First-principles data

According to derived from HSE06, and from the study of doping limits (r2SCAN, against HSE06's band edges), Zn2BaAs2 [P-3m1] has a Fermi energy range ΔEF between the two doping limits of 1.85 eV.
At the r2SCAN level, PtY2Ge [P2_1/m] shows a mean atomic volume of 22.9 Å³ per atom.
At the r2SCAN+rVV10 level, Ga4Pd6Sr [P-6m2] shows a calculated band-gap energy of 0.00 eV.
At the r2SCAN level, Sc3N2 [C2/m] shows a mean atomic volume of 14.0 Å³ per atom.
At the r2SCAN level, the Al12Sc11TlN24(11-1) surface [Pm] shows a surface energy of 1.81 J m⁻².
At the r2SCAN level, Ga8Ti12N3 [R32] (spin polarization neglected) shows a density of 6.09 g/cc, an atomisation energy per atom of 4.92 eV atom⁻¹ and a density of states at the Fermi level of 0.701 per eV per atom.
According to G0W0 with spin-orbit coupling, CdMg2S3 [Fdd2] has a calculated band-gap energy of 4.23 eV.
According to RPBE, the (001) surface of Ni2Al3 [I4/mmm] (slab: large) has a DFT (RPBE) adsorption energy for H* of -0.42 eV.
According to HSE06, SbAs3Te6 [P2_1/m] has a calculated direct band gap of 0.43 eV and a calculated band gap with SOC of 0.25 eV.
At the r2SCAN level, the (2-11) surface of Sr3PbI8 [P-1] shows an IP of 6.46 eV.
According to r2SCAN+rVV10, interstitial Zn in Ga4SnSb2Te [I-42m] has a M_tot(host cell + one Zn atom) − M_tot(host cell) of 0.00 Bohr magnetons.
According to r2SCAN+rVV10, Ga2AgLiTe4 [I-4] has a density of 5.34 g/cc, an energy above the convex hull of competing phases of 0 meV/atom and an atomisation energy per atom of 3.12 eV atom⁻¹.
At the r2SCAN level, the Ta2N3(201) surface [P2_1/m] shows a surface energy of 2.11 J m⁻².
According to r2SCAN, Sn2Cu2Ba [P4/nmm] has a mean atomic volume of 23.5 Å³ per atom.
As measured, ZrO2 (P42/nmc) has a band gap of 5.8 eV (tetragonal). As measured, ZrO2 (tetragonal, P42/nmc) has a smallest direct gap of 5.87 eV (film, nanostructure, 5 nm layers in Al2O3 nanolaminate, Al2O3 absorption subtracted, optical transmission and reflection). At the HSE06 level, ZrO2 [P42/nmc] shows a calculated direct band gap of 5.80 eV and a calculated band gap with SOC of 5.71 eV.
According to r2SCAN, against HSE06's band edges, an Ag interstitial in orthorhombic TiY2O5 [Pnma] has a donor ionisation energy (EC − ED) of 1.21 eV, a depth of the defect's deepest level from the nearer band edge of 1.21 eV and an acceptor level above the VBM of 3.97 eV.
At the HSE06 level, BiTiNbO6 [P1] shows a formation energy per atom of -2.49 eV atom⁻¹.
According to r2SCAN, LaNi2P2 [I4/mmm] has a formation energy per atom of -1.05 eV atom⁻¹.
At the r2SCAN level, neodymium tin oxide (Nd2Sn2O7) [P2_1/c] shows a mean atomic volume of 14.3 Å³ per atom.
According to HSE06, double perovskite OsInSr2O6 has a calculated direct band gap of 2.54 eV.
At the r2SCAN+rVV10 level, the RuNi2La4(100) surface [I-42d] (spin polarization neglected) shows a surface energy of 1.00 J m⁻².
At the r2SCAN level, Ag32ZrY31 [Im-3m] shows a mean atomic volume of 23.7 Å³ per atom.
At the LDA level, Bi2Ga2Te5 [P-3m1] shows a formation energy per atom of -0.17 eV atom⁻¹.
According to r2SCAN, against HSE06's band edges, a Zn monovacancy in chalcopyrite-type ZGP has a donor ionisation energy (EC − ED) of 1.52 eV, an acceptor level above the VBM of 0.37 eV and a depth of the defect's deepest level from the nearer band edge of 0.37 eV.